SrVZnF6 [P312]
functional: MACE-MPA-0+D3(BJ) (machine-learned potential)
volume per atom: 14.9 Å3/atom

Ta3NbCo4Si4 [P-43m]
functional: M06-SX
volume per atom: 14.4 Å3/atom